Relaxed structures from a DFT study of Pt at the coincidence interface of Cu(111) with two sheets of graphene

They can include metastable forms and reference structures, such as a clean host or a free molecule. Learned potentials proposed many of the starting structures, and made any amorphous part.

A periodic cell (Cu107Pt), relaxed in r2SCAN+rVV10:
108
Lattice="10.6787 0 0 0 10.6787 0 0 0 10.6787" pbc="T T T"
Cu 0.006 0.009 0.001
Cu 3.55 0.009 0.001
Pt 7.123 0.009 0.002
Cu 1.778 1.791 0.001
Cu 5.308 1.82 0.001
Cu 8.932 1.823 0.001
Cu 0.007 3.576 0.001
Cu 3.553 3.574 0.001
Cu 7.118 3.578 0.001
Cu 1.78 5.348 0.001
Cu 5.335 5.349 0.001
Cu 8.901 5.349 0.001
Cu 0.008 7.119 0.001
Cu 3.552 7.121 0.001
Cu 7.118 7.118 0.001
Cu 1.778 8.905 0.001
Cu 5.308 8.877 0.001
Cu 8.933 8.873 0.001
Cu 1.778 0.009 1.783
Cu 5.308 0.009 1.813
Cu 8.934 0.01 1.816
Cu 0.009 1.794 1.787
Cu 3.551 1.793 1.786
Cu 7.119 1.822 1.815
Cu 1.78 3.572 1.784
Cu 5.334 3.577 1.786
Cu 8.904 3.578 1.787
Cu 0.003 5.348 1.784
Cu 3.555 5.348 1.783
Cu 7.118 5.349 1.784
Cu 1.779 7.124 1.783
Cu 5.333 7.119 1.786
Cu 8.904 7.118 1.786
Cu 0.009 8.902 1.786
Cu 3.551 8.902 1.785
Cu 7.119 8.875 1.813
Cu 0.008 0.008 3.569
Cu 3.552 0.009 3.567
Cu 7.119 0.008 3.57
Cu 1.779 1.792 3.564
Cu 5.334 1.793 3.57
Cu 8.905 1.794 3.571
Cu 0.002 3.571 3.564
Cu 3.557 3.57 3.563
Cu 7.119 3.576 3.568
Cu 1.78 5.348 3.563
Cu 5.336 5.348 3.564
Cu 8.901 5.348 3.565
Cu 0.002 7.125 3.563
Cu 3.558 7.125 3.563
Cu 7.118 7.12 3.568
Cu 1.78 8.905 3.564
Cu 5.335 8.903 3.569
Cu 8.904 8.902 3.57
Cu 1.781 0.009 5.341
Cu 5.336 0.008 5.341
Cu 8.902 0.009 5.341
Cu 0.003 1.791 5.341
Cu 3.556 1.791 5.341
Cu 7.119 1.791 5.341
Cu 1.781 3.57 5.34
Cu 5.336 3.571 5.341
Cu 8.901 3.572 5.341
Cu 0.002 5.348 5.34
Cu 3.558 5.348 5.34
Cu 7.119 5.349 5.341
Cu 1.781 7.126 5.341
Cu 5.336 7.125 5.34
Cu 8.902 7.123 5.341
Cu 0.005 8.904 5.341
Cu 3.556 8.905 5.34
Cu 7.119 8.904 5.341
Cu 0.008 0.008 7.112
Cu 3.553 0.008 7.114
Cu 7.119 0.009 7.112
Cu 1.779 1.791 7.117
Cu 5.334 1.793 7.112
Cu 8.903 1.794 7.11
Cu 0.002 3.571 7.117
Cu 3.557 3.57 7.118
Cu 7.118 3.575 7.113
Cu 1.781 5.348 7.118
Cu 5.336 5.348 7.117
Cu 8.901 5.349 7.116
Cu 0.003 7.125 7.118
Cu 3.558 7.125 7.118
Cu 7.119 7.121 7.113
Cu 1.781 8.905 7.117
Cu 5.335 8.903 7.112
Cu 8.904 8.902 7.111
Cu 1.778 0.008 8.897
Cu 5.308 0.009 8.869
Cu 8.933 0.009 8.866
Cu 0.008 1.794 8.894
Cu 3.551 1.792 8.895
Cu 7.119 1.822 8.868
Cu 1.779 3.571 8.897
Cu 5.334 3.577 8.895
Cu 8.904 3.579 8.894
Cu 0.005 5.348 8.897
Cu 3.555 5.348 8.897
Cu 7.118 5.349 8.897
Cu 1.781 7.124 8.897
Cu 5.334 7.119 8.895
Cu 8.903 7.117 8.894
Cu 0.009 8.902 8.894
Cu 3.551 8.903 8.896
Cu 7.12 8.874 8.868

A periodic cell (Cu108Pt), relaxed in r2SCAN+rVV10:
109
Lattice="10.6787 0 0 0 10.6787 0 0 0 10.6787" pbc="T T T"
Cu 0.07 7.159 0.071
Cu 3.486 7.156 0.071
Pt 1.78 0.042 1.779
Cu 5.412 0.119 1.779
Cu 8.823 0.116 1.778
Cu 7.118 1.825 1.778
Cu 3.595 1.867 1.778
Cu 10.64 1.863 1.778
Cu 5.426 3.543 1.778
Cu 8.809 3.54 1.778
Cu 1.777 3.624 1.777
Cu 3.823 5.24 1.778
Cu 10.406 5.24 1.776
Cu 7.119 5.381 1.778
Cu 1.773 6.08 1.78
Cu 5.369 7.166 1.778
Cu 8.866 7.167 1.778
Cu 1.783 8.164 1.779
Cu 7.116 8.958 1.779
Cu 3.826 9.07 1.78
Cu 10.415 9.067 1.78
Cu 0.071 7.156 3.486
Cu 3.486 7.157 3.485
Cu 3.612 0.086 3.612
Cu 7.119 0.052 3.588
Cu 10.622 0.084 3.613
Cu 5.366 1.835 3.589
Cu 8.871 1.835 3.589
Cu 1.777 1.866 3.594
Cu 3.594 3.586 3.595
Cu 7.118 3.611 3.591
Cu 10.642 3.589 3.593
Cu 5.373 5.392 3.598
Cu 8.861 5.391 3.599
Cu 7.117 7.169 3.567
Cu 5.373 8.946 3.599
Cu 8.863 8.945 3.597
Cu 1.78 5.241 3.828
Cu 1.777 9.068 3.825
Cu 5.328 7.169 5.328
Cu 8.907 7.169 5.329
Cu 5.36 0.048 5.36
Cu 8.876 0.048 5.36
Cu 1.778 0.119 5.412
Cu 3.588 1.834 5.365
Cu 7.118 1.833 5.359
Cu 10.647 1.835 5.365
Cu 1.778 3.542 5.428
Cu 5.358 3.615 5.358
Cu 8.878 3.615 5.359
Cu 3.599 5.392 5.375
Cu 7.118 5.404 5.357
Cu 10.637 5.391 5.375
Cu 1.778 7.166 5.37
Cu 3.597 8.945 5.372
Cu 7.118 8.935 5.357
Cu 10.638 8.945 5.375
Cu 7.118 0.042 7.118
Cu 3.587 0.051 7.117
Cu 10.648 0.051 7.118
Cu 1.778 1.825 7.118
Cu 5.358 1.832 7.117
Cu 8.877 1.831 7.118
Cu 3.59 3.61 7.117
Cu 7.118 3.619 7.118
Cu 10.645 3.61 7.118
Cu 1.778 5.381 7.118
Cu 5.357 5.404 7.118
Cu 8.878 5.405 7.118
Cu 3.567 7.169 7.117
Cu 7.118 7.17 7.118
Cu 10.669 7.169 7.118
Cu 5.356 8.935 7.117
Cu 8.88 8.935 7.118
Cu 1.778 8.958 7.117
Cu 1.779 0.116 8.823
Cu 1.778 3.542 8.809
Cu 5.359 0.048 8.875
Cu 8.876 0.047 8.876
Cu 3.588 1.834 8.869
Cu 7.118 1.831 8.876
Cu 10.647 1.833 8.871
Cu 5.358 3.615 8.877
Cu 8.877 3.615 8.877
Cu 3.598 5.392 8.861
Cu 7.117 5.404 8.878
Cu 10.637 5.392 8.862
Cu 1.778 7.167 8.865
Cu 5.328 7.17 8.907
Cu 8.907 7.17 8.907
Cu 3.597 8.945 8.862
Cu 7.117 8.935 8.879
Cu 10.639 8.945 8.862
Cu 1.778 5.243 10.409
Cu 1.779 9.067 10.412
Cu 3.613 0.084 10.623
Cu 7.116 0.051 10.648
Cu 10.624 0.083 10.624
Cu 5.364 1.835 10.646
Cu 8.87 1.833 10.645
Cu 1.78 1.864 10.64
Cu 3.593 3.588 10.64
Cu 7.118 3.61 10.643
Cu 10.642 3.585 10.641
Cu 5.373 5.391 10.637
Cu 8.862 5.391 10.635
Cu 5.373 8.945 10.638
Cu 8.862 8.945 10.639
Cu 7.117 7.169 10.668

A periodic cell (C52Cu83Pt), relaxed in r2SCAN+rVV10 with the first 38 atoms held:
136
Lattice="7.5521 4.3602 0 -7.5521 4.3602 0 0 0 22.0995" pbc="T T T"
C -0.976 0.972 15.995
C 1.734 1.643 15.992
C 3.09 1.979 15.993
C -0.589 2.314 15.988
C 0.766 2.649 15.987
C -2.912 2.985 15.992
C -1.557 3.321 15.987
C 3.477 3.32 15.992
C -5.236 3.655 15.992
C 4.833 3.656 15.995
C -3.881 3.991 15.993
C 1.154 3.991 15.98
C 2.509 4.326 15.987
C -6.204 4.662 15.993
C -1.17 4.662 15.98
C 0.186 4.997 15.978
C 5.22 4.997 15.995
C -3.493 5.333 15.992
C -2.138 5.668 15.987
C 2.897 5.668 15.988
C 4.252 6.003 15.995
C 0.573 6.339 15.98
C 1.929 6.674 15.987
C -1.75 7.01 15.988
C -0.395 7.345 15.987
C -0.008 8.686 15.992
Cu -1.072 1.363 19.25
Cu 5.219 3.543 19.25
Cu 3.962 5.725 19.25
Cu 1.446 1.365 19.251
Cu -4.851 3.544 19.251
Cu -2.331 3.541 19.253
Cu 0.188 3.544 19.256
Cu 2.705 3.545 19.253
Cu -3.59 5.722 19.251
Cu -1.074 5.722 19.256
Cu 1.443 5.726 19.256
Cu 0.183 7.905 19.253
Cu -2.328 2.092 1.232
Cu 0.19 2.092 1.232
Cu 2.708 2.092 1.232
Cu -6.103 4.272 1.233
Cu -3.587 4.273 1.233
Cu -1.07 4.272 1.232
Cu 1.45 4.273 1.232
Cu 3.968 4.273 1.232
Cu 6.484 4.272 1.232
Cu -2.328 6.453 1.233
Cu 0.19 6.453 1.233
Cu 2.708 6.453 1.233
Cu -1.07 1.364 3.283
Cu 1.448 1.364 3.283
Cu -4.846 3.545 3.288
Cu -2.33 3.545 3.284
Cu 0.189 3.545 3.281
Cu 2.708 3.545 3.283
Cu 5.224 3.545 3.287
Cu -3.587 5.725 3.288
Cu -1.071 5.726 3.284
Cu 1.448 5.726 3.284
Cu 3.965 5.725 3.287
Cu 0.189 7.905 3.288
Cu 0.191 0.639 5.339
Cu -3.586 2.819 5.341
Cu -1.07 2.818 5.332
Cu 1.451 2.818 5.332
Cu 3.966 2.819 5.342
Cu -4.845 4.999 5.342
Cu -2.327 4.998 5.34
Cu 0.19 5 5.333
Cu 2.708 4.999 5.339
Cu 5.226 4.999 5.34
Cu -1.068 7.178 5.341
Cu 1.449 7.178 5.343
Cu -2.326 2.093 7.387
Cu 0.194 2.079 7.369
Cu 2.713 2.093 7.389
Cu -6.099 4.274 7.39
Cu -3.584 4.273 7.39
Cu -1.079 4.281 7.37
Cu 1.466 4.281 7.37
Cu 3.971 4.272 7.387
Cu 6.486 4.273 7.386
Cu -2.324 6.453 7.389
Cu 0.193 6.455 7.39
Cu 2.71 6.455 7.389
Cu -1.083 1.336 9.437
Cu 1.466 1.337 9.444
Cu -4.845 3.545 9.423
Cu -2.361 3.547 9.444
Cu 2.744 3.548 9.443
Cu 5.229 3.544 9.417
Cu -3.588 5.726 9.425
Cu 3.971 5.726 9.418
Cu -1.085 5.754 9.444
Cu 1.47 5.752 9.445
Cu 0.193 7.903 9.422
Pt 0.191 3.546 9.476
C 0.362 1.347 12.704
C 1.717 1.683 12.696
C -1.962 2.019 12.704
C -0.607 2.353 12.705
C -4.286 2.69 12.69
C -2.93 3.025 12.693
C 2.104 3.025 12.698
C 3.459 3.361 12.695
C -5.254 3.696 12.687
C -0.219 3.695 12.692
C 1.136 4.031 12.695
C 6.17 4.031 12.699
C -2.543 4.367 12.689
C 7.526 4.366 12.698
C -1.188 4.702 12.692
C 3.847 4.702 12.697
C -4.867 5.037 12.688
C 5.203 5.037 12.703
C -3.511 5.373 12.685
C 1.523 5.373 12.692
C 2.879 5.708 12.694
C -0.801 6.043 12.689
C 0.555 6.379 12.69
C -3.124 6.714 12.69
C -1.769 7.05 12.692
C 0.942 7.72 12.69
Cu 0.185 0.637 21.284
Cu -3.592 2.817 21.284
Cu -1.074 2.816 21.285
Cu 1.445 2.816 21.285
Cu 3.962 2.816 21.284
Cu -4.85 4.997 21.284
Cu -2.333 4.996 21.286
Cu 0.185 4.997 21.287
Cu 2.703 4.997 21.285
Cu 5.22 4.996 21.282
Cu -1.074 7.177 21.285
Cu 1.443 7.177 21.285

A periodic cell (C52Cu83Pt), relaxed in r2SCAN+rVV10 with the first 38 atoms held:
136
Lattice="7.5521 4.3602 0 -7.5521 4.3602 0 0 0 22.0995" pbc="T T T"
C -0.976 0.972 15.995
C 1.734 1.643 15.992
C 3.09 1.979 15.993
C -0.589 2.314 15.988
C 0.766 2.649 15.987
C -2.912 2.985 15.992
C -1.557 3.321 15.987
C 3.477 3.32 15.992
C -5.236 3.655 15.992
C 4.833 3.656 15.995
C -3.881 3.991 15.993
C 1.154 3.991 15.98
C 2.509 4.326 15.987
C -6.204 4.662 15.993
C -1.17 4.662 15.98
C 0.186 4.997 15.978
C 5.22 4.997 15.995
C -3.493 5.333 15.992
C -2.138 5.668 15.987
C 2.897 5.668 15.988
C 4.252 6.003 15.995
C 0.573 6.339 15.98
C 1.929 6.674 15.987
C -1.75 7.01 15.988
C -0.395 7.345 15.987
C -0.008 8.686 15.992
Cu -1.072 1.363 19.25
Cu 5.219 3.543 19.25
Cu 3.962 5.725 19.25
Cu 1.446 1.365 19.251
Cu -4.851 3.544 19.251
Cu -2.331 3.541 19.253
Cu 0.188 3.544 19.256
Cu 2.705 3.545 19.253
Cu -3.59 5.722 19.251
Cu -1.074 5.722 19.256
Cu 1.443 5.726 19.256
Cu 0.183 7.905 19.253
Cu -2.328 2.093 1.23
Cu 0.189 2.094 1.232
Cu 2.707 2.093 1.231
Cu -6.105 4.274 1.231
Cu -3.586 4.273 1.23
Cu -1.068 4.273 1.233
Cu 1.449 4.272 1.233
Cu 3.966 4.272 1.231
Cu 6.482 4.274 1.231
Cu -2.327 6.454 1.232
Cu 0.189 6.454 1.232
Cu 2.706 6.453 1.231
Cu -1.071 1.367 3.285
Cu 1.446 1.367 3.282
Cu -4.847 3.546 3.279
Cu -2.328 3.546 3.282
Cu 0.188 3.546 3.287
Cu 2.706 3.546 3.286
Cu 5.223 3.546 3.286
Cu -3.587 5.727 3.282
Cu -1.07 5.726 3.286
Cu 1.446 5.725 3.283
Cu 3.964 5.725 3.281
Cu 0.187 7.907 3.282
Cu 0.189 0.641 5.336
Cu -3.587 2.82 5.329
Cu -1.071 2.821 5.34
Cu 1.448 2.82 5.34
Cu 3.965 2.819 5.34
Cu -4.846 5.002 5.33
Cu -2.328 5 5.337
Cu 0.19 5.001 5.34
Cu 2.706 5 5.337
Cu 5.223 5.001 5.338
Cu -1.069 7.181 5.339
Cu 1.446 7.18 5.33
Cu -2.325 2.095 7.384
Cu 0.192 2.098 7.386
Cu 2.709 2.096 7.387
Cu -6.116 4.284 7.366
Cu -3.571 4.283 7.366
Cu -1.066 4.275 7.387
Cu 1.45 4.276 7.388
Cu 3.968 4.274 7.385
Cu 6.484 4.275 7.383
Cu 2.708 6.44 7.366
Cu -2.325 6.456 7.387
Cu 0.191 6.455 7.388
Cu -1.075 1.373 9.415
Cu 1.429 1.397 9.442
Cu 0.189 3.549 9.419
Cu 2.708 3.541 9.42
Cu 5.226 3.548 9.414
Cu -2.296 3.553 9.438
Cu -1.064 5.731 9.421
Cu 1.434 5.697 9.444
Cu 3.979 5.696 9.436
Cu -3.565 5.755 9.442
Cu 0.155 7.914 9.438
Pt -4.847 3.548 9.472
C -0.014 0.038 12.698
C 0.374 1.38 12.694
C 1.729 1.716 12.691
C -1.95 2.051 12.703
C -0.594 2.386 12.696
C -4.273 2.722 12.699
C -2.918 3.058 12.704
C 2.116 3.058 12.689
C 3.471 3.393 12.694
C -5.242 3.728 12.691
C -0.207 3.728 12.69
C 1.148 4.064 12.688
C 6.183 4.064 12.7
C -2.531 4.399 12.698
C -1.176 4.734 12.692
C 3.859 4.735 12.7
C -4.855 5.07 12.695
C 5.215 5.07 12.703
C -3.499 5.405 12.696
C 1.536 5.406 12.69
C 2.891 5.741 12.699
C -0.789 6.076 12.691
C 0.567 6.412 12.693
C -3.112 6.747 12.694
C -1.757 7.082 12.696
C 0.954 7.753 12.695
Cu 0.185 0.638 21.284
Cu -3.592 2.817 21.283
Cu -1.074 2.817 21.284
Cu 1.444 2.816 21.285
Cu 3.962 2.816 21.283
Cu -4.85 4.997 21.283
Cu -2.333 4.996 21.285
Cu 0.185 4.997 21.287
Cu 2.703 4.997 21.285
Cu 5.219 4.997 21.282
Cu -1.074 7.178 21.284
Cu 1.443 7.178 21.285

A periodic cell (C52Cu83Pt), relaxed in r2SCAN+rVV10 with the first 38 atoms held:
136
Lattice="7.5521 4.3602 0 -7.5521 4.3602 0 0 0 22.0995" pbc="T T T"
C -0.976 0.972 15.995
C 1.734 1.643 15.992
C 3.09 1.979 15.993
C -0.589 2.314 15.988
C 0.766 2.649 15.987
C -2.912 2.985 15.992
C -1.557 3.321 15.987
C 3.477 3.32 15.992
C -5.236 3.655 15.992
C 4.833 3.656 15.995
C -3.881 3.991 15.993
C 1.154 3.991 15.98
C 2.509 4.326 15.987
C -6.204 4.662 15.993
C -1.17 4.662 15.98
C 0.186 4.997 15.978
C 5.22 4.997 15.995
C -3.493 5.333 15.992
C -2.138 5.668 15.987
C 2.897 5.668 15.988
C 4.252 6.003 15.995
C 0.573 6.339 15.98
C 1.929 6.674 15.987
C -1.75 7.01 15.988
C -0.395 7.345 15.987
C -0.008 8.686 15.992
Cu -1.072 1.363 19.25
Cu 5.219 3.543 19.25
Cu 3.962 5.725 19.25
Cu 1.446 1.365 19.251
Cu -4.851 3.544 19.251
Cu -2.331 3.541 19.253
Cu 0.188 3.544 19.256
Cu 2.705 3.545 19.253
Cu -3.59 5.722 19.251
Cu -1.074 5.722 19.256
Cu 1.443 5.726 19.256
Cu 0.183 7.905 19.253
Cu -2.33 2.093 1.231
Cu 0.189 2.093 1.231
Cu 2.707 2.093 1.232
Cu -6.104 4.274 1.23
Cu -3.587 4.273 1.232
Cu -1.07 4.271 1.233
Cu 1.448 4.272 1.232
Cu 3.964 4.273 1.231
Cu 6.481 4.273 1.23
Cu -2.329 6.452 1.232
Cu 0.188 6.452 1.231
Cu 2.706 6.453 1.231
Cu -1.073 1.366 3.281
Cu 1.446 1.366 3.282
Cu -4.847 3.545 3.282
Cu -2.331 3.544 3.286
Cu 0.187 3.544 3.287
Cu 2.704 3.545 3.286
Cu 5.22 3.545 3.281
Cu -3.589 5.725 3.286
Cu -1.072 5.723 3.282
Cu 1.445 5.724 3.282
Cu 3.962 5.725 3.285
Cu 0.186 7.906 3.279
Cu 0.187 0.64 5.329
Cu -3.59 2.819 5.339
Cu -1.071 2.818 5.339
Cu 1.446 2.818 5.341
Cu 3.964 2.819 5.339
Cu -4.847 4.999 5.337
Cu -2.329 4.998 5.339
Cu 0.187 4.999 5.338
Cu 2.703 4.999 5.339
Cu 5.222 4.999 5.335
Cu -1.073 7.178 5.329
Cu 1.446 7.178 5.33
Cu -2.329 2.095 7.384
Cu 0.19 2.095 7.387
Cu 2.707 2.094 7.387
Cu -6.09 4.283 7.365
Cu -3.586 4.273 7.387
Cu -1.07 4.273 7.387
Cu 1.449 4.273 7.388
Cu 3.964 4.273 7.383
Cu 6.469 4.281 7.364
Cu 0.189 6.438 7.367
Cu -2.329 6.452 7.386
Cu 2.707 6.454 7.386
Cu -1.093 1.394 9.436
Cu 1.466 1.394 9.443
Cu -4.816 3.549 9.441
Cu -2.333 3.545 9.417
Cu 0.185 3.542 9.421
Cu 2.704 3.544 9.418
Cu 5.188 3.547 9.435
Cu -3.584 5.727 9.421
Cu -1.086 5.695 9.441
Cu 1.459 5.696 9.442
Cu 3.956 5.726 9.415
Pt 0.186 7.908 9.47
C -0.007 0.019 12.703
C 0.381 1.361 12.697
C 1.736 1.696 12.687
C -1.942 2.032 12.697
C -0.587 2.367 12.694
C -4.266 2.703 12.691
C -2.91 3.039 12.691
C 2.124 3.038 12.685
C 3.479 3.374 12.693
C -5.234 3.709 12.691
C -0.199 3.709 12.686
C 1.156 4.045 12.686
C 6.19 4.044 12.712
C -2.523 4.38 12.689
C -1.168 4.716 12.69
C 3.867 4.716 12.697
C -4.847 5.051 12.687
C 5.222 5.051 12.706
C -3.492 5.386 12.687
C 1.543 5.387 12.688
C 2.899 5.722 12.691
C -0.781 6.057 12.7
C 0.575 6.392 12.698
C -3.104 6.728 12.696
C -1.749 7.063 12.707
C 0.962 7.734 12.696
Cu 0.185 0.637 21.283
Cu -3.593 2.817 21.283
Cu -1.075 2.815 21.284
Cu 1.444 2.816 21.285
Cu 3.961 2.816 21.283
Cu -4.85 4.997 21.283
Cu -2.333 4.996 21.285
Cu 0.184 4.996 21.287
Cu 2.702 4.997 21.284
Cu 5.219 4.997 21.282
Cu -1.075 7.177 21.284
Cu 1.442 7.178 21.285

A periodic cell (C52Cu83Pt), relaxed in r2SCAN+rVV10 with the first 38 atoms held:
136
Lattice="7.5521 4.3602 0 -7.5521 4.3602 0 0 0 22.0995" pbc="T T T"
C -0.976 0.972 15.995
C 1.734 1.643 15.992
C 3.09 1.979 15.993
C -0.589 2.314 15.988
C 0.766 2.649 15.987
C -2.912 2.985 15.992
C -1.557 3.321 15.987
C 3.477 3.32 15.992
C -5.236 3.655 15.992
C 4.833 3.656 15.995
C -3.881 3.991 15.993
C 1.154 3.991 15.98
C 2.509 4.326 15.987
C -6.204 4.662 15.993
C -1.17 4.662 15.98
C 0.186 4.997 15.978
C 5.22 4.997 15.995
C -3.493 5.333 15.992
C -2.138 5.668 15.987
C 2.897 5.668 15.988
C 4.252 6.003 15.995
C 0.573 6.339 15.98
C 1.929 6.674 15.987
C -1.75 7.01 15.988
C -0.395 7.345 15.987
C -0.008 8.686 15.992
Cu -1.072 1.363 19.25
Cu 5.219 3.543 19.25
Cu 3.962 5.725 19.25
Cu 1.446 1.365 19.251
Cu -4.851 3.544 19.251
Cu -2.331 3.541 19.253
Cu 0.188 3.544 19.256
Cu 2.705 3.545 19.253
Cu -3.59 5.722 19.251
Cu -1.074 5.722 19.256
Cu 1.443 5.726 19.256
Cu 0.183 7.905 19.253
Cu -2.328 2.094 1.229
Cu 0.191 2.094 1.232
Cu 2.708 2.092 1.232
Cu -6.105 4.275 1.232
Cu -3.587 4.273 1.231
Cu -1.069 4.274 1.232
Cu 1.449 4.274 1.232
Cu 3.966 4.273 1.23
Cu 6.483 4.274 1.23
Cu -2.328 6.452 1.232
Cu 0.188 6.455 1.233
Cu 2.706 6.454 1.23
Cu -1.069 1.367 3.281
Cu 1.447 1.366 3.286
Cu -4.848 3.547 3.282
Cu -2.329 3.547 3.281
Cu 0.189 3.547 3.286
Cu 2.706 3.545 3.282
Cu 5.223 3.545 3.281
Cu -3.588 5.726 3.286
Cu -1.071 5.726 3.287
Cu 1.446 5.727 3.282
Cu 3.964 5.726 3.278
Cu 0.187 7.907 3.286
Cu 0.188 0.642 5.34
Cu -3.587 2.822 5.329
Cu -1.069 2.821 5.336
Cu 1.449 2.821 5.339
Cu 3.966 2.82 5.336
Cu -4.846 5 5.339
Cu -2.328 4.999 5.34
Cu 0.19 5.001 5.34
Cu 2.705 5 5.329
Cu 5.225 5 5.328
Cu -1.07 7.181 5.339
Cu 1.447 7.181 5.337
Cu -2.311 2.104 7.363
Cu 0.194 2.097 7.386
Cu 2.709 2.095 7.387
Cu -6.102 4.278 7.387
Cu -3.585 4.277 7.386
Cu -1.066 4.277 7.388
Cu 1.45 4.276 7.388
Cu 3.968 4.259 7.363
Cu 6.487 4.276 7.385
Cu -2.324 6.454 7.387
Cu 0.191 6.456 7.387
Cu 2.694 6.465 7.364
Cu -1.035 1.376 9.436
Cu 1.45 1.37 9.419
Cu 2.695 3.517 9.441
Cu 5.241 3.518 9.437
Cu -4.866 3.575 9.441
Cu -2.31 3.576 9.439
Cu 0.194 3.552 9.421
Cu -3.586 5.722 9.421
Cu -1.068 5.729 9.419
Cu 1.415 5.73 9.441
Cu 0.186 7.913 9.42
Pt 3.966 5.728 9.466
C 0.304 1.286 12.688
C 1.659 1.621 12.679
C -2.019 1.957 12.715
C -0.664 2.292 12.697
C -4.343 2.628 12.706
C -2.987 2.963 12.71
C 2.047 2.963 12.683
C 3.402 3.299 12.695
C -5.311 3.634 12.688
C -0.277 3.634 12.684
C 1.079 3.97 12.683
C 6.113 3.97 12.7
C -2.6 4.304 12.691
C -1.245 4.64 12.684
C 3.79 4.641 12.71
C -4.924 4.976 12.682
C 5.145 4.976 12.716
C -3.569 5.311 12.682
C 1.466 5.311 12.689
C 2.821 5.647 12.705
C -0.858 5.982 12.68
C 0.498 6.317 12.682
C -3.182 6.653 12.687
C -1.826 6.988 12.688
C 0.885 7.659 12.683
C -0.083 8.665 12.689
Cu 0.185 0.638 21.283
Cu -3.592 2.817 21.283
Cu -1.074 2.817 21.284
Cu 1.445 2.817 21.285
Cu 3.961 2.816 21.284
Cu -4.85 4.997 21.283
Cu -2.333 4.996 21.285
Cu 0.185 4.998 21.287
Cu 2.702 4.997 21.284
Cu 5.22 4.997 21.282
Cu -1.075 7.178 21.284
Cu 1.443 7.178 21.285

A periodic cell (C52Cu83Pt), relaxed in r2SCAN+rVV10 with the first 38 atoms held:
136
Lattice="7.5521 4.3602 0 -7.5521 4.3602 0 0 0 22.0995" pbc="T T T"
C -0.976 0.972 15.995
C 1.734 1.643 15.992
C 3.09 1.979 15.993
C -0.589 2.314 15.988
C 0.766 2.649 15.987
C -2.912 2.985 15.992
C -1.557 3.321 15.987
C 3.477 3.32 15.992
C -5.236 3.655 15.992
C 4.833 3.656 15.995
C -3.881 3.991 15.993
C 1.154 3.991 15.98
C 2.509 4.326 15.987
C -6.204 4.662 15.993
C -1.17 4.662 15.98
C 0.186 4.997 15.978
C 5.22 4.997 15.995
C -3.493 5.333 15.992
C -2.138 5.668 15.987
C 2.897 5.668 15.988
C 4.252 6.003 15.995
C 0.573 6.339 15.98
C 1.929 6.674 15.987
C -1.75 7.01 15.988
C -0.395 7.345 15.987
C -0.008 8.686 15.992
Cu -1.072 1.363 19.25
Cu 5.219 3.543 19.25
Cu 3.962 5.725 19.25
Cu 1.446 1.365 19.251
Cu -4.851 3.544 19.251
Cu -2.331 3.541 19.253
Cu 0.188 3.544 19.256
Cu 2.705 3.545 19.253
Cu -3.59 5.722 19.251
Cu -1.074 5.722 19.256
Cu 1.443 5.726 19.256
Cu 0.183 7.905 19.253
Cu -2.328 2.092 1.229
Cu 0.188 2.093 1.23
Cu 2.705 2.094 1.235
Cu -6.105 4.274 1.236
Cu -3.588 4.274 1.23
Cu -1.07 4.273 1.229
Cu 1.448 4.274 1.231
Cu 3.965 4.273 1.236
Cu 6.482 4.271 1.234
Cu -2.329 6.453 1.23
Cu 0.19 6.454 1.231
Cu 2.708 6.455 1.234
Cu -1.071 1.361 3.283
Cu 1.443 1.367 3.289
Cu -4.844 3.55 3.288
Cu -2.33 3.546 3.279
Cu 0.189 3.546 3.279
Cu 2.703 3.549 3.288
Cu 5.222 3.542 3.288
Cu -3.592 5.728 3.283
Cu -1.071 5.728 3.279
Cu 1.452 5.73 3.283
Cu 3.968 5.727 3.287
Cu 0.189 7.903 3.288
Cu 0.189 0.634 5.342
Cu -3.59 2.82 5.343
Cu -1.07 2.799 5.315
Cu 1.449 2.821 5.344
Cu 3.959 2.824 5.342
Cu -4.853 5.004 5.342
Cu -2.348 5.01 5.315
Cu 0.207 5.011 5.315
Cu 2.712 5.004 5.341
Cu 5.223 4.993 5.341
Cu -1.07 7.181 5.343
Cu 1.453 7.185 5.342
Cu -2.348 2.059 7.4
Cu 0.214 2.061 7.402
Cu 2.71 2.095 7.399
Cu -6.102 4.277 7.4
Cu -3.627 4.275 7.403
Pt -1.066 4.276 7.423
Cu 1.494 4.275 7.403
Cu 3.968 4.275 7.397
Cu 6.486 4.276 7.396
Cu -2.345 6.491 7.402
Cu 0.212 6.494 7.403
Cu 2.708 6.457 7.398
Cu -1.069 1.367 9.44
Cu 1.46 1.366 9.449
Cu -4.857 3.543 9.448
Cu 2.719 3.54 9.446
Cu 5.228 3.56 9.443
Cu -3.588 5.729 9.446
Cu 1.452 5.73 9.445
Cu 3.955 5.721 9.442
Cu 0.19 7.923 9.446
Cu -2.367 3.527 9.489
Cu 0.226 3.529 9.492
Cu -1.067 5.771 9.492
C 0.378 1.329 12.703
C 1.734 1.664 12.698
C -1.945 2 12.708
C -0.59 2.335 12.702
C -4.269 2.671 12.701
C -2.913 3.006 12.7
C 2.121 3.006 12.699
C 3.476 3.342 12.705
C -5.237 3.677 12.696
C -0.202 3.677 12.691
C 1.153 4.012 12.694
C 6.187 4.012 12.711
C -2.526 4.348 12.693
C -1.171 4.683 12.69
C 3.864 4.684 12.709
C -4.85 5.019 12.696
C 5.219 5.019 12.714
C -3.495 5.354 12.694
C 1.54 5.354 12.695
C 2.896 5.69 12.703
C -0.784 6.025 12.693
C 0.572 6.36 12.695
C -3.108 6.696 12.702
C -1.752 7.031 12.704
C 0.959 7.702 12.698
C -0.009 8.707 12.705
Cu 0.185 0.636 21.285
Cu -3.592 2.817 21.283
Cu -1.074 2.816 21.283
Cu 1.445 2.817 21.285
Cu 3.96 2.817 21.285
Cu -4.851 4.997 21.285
Cu -2.334 4.996 21.284
Cu 0.185 4.997 21.286
Cu 2.703 4.998 21.285
Cu 5.219 4.996 21.283
Cu -1.075 7.178 21.285
Cu 1.444 7.179 21.286
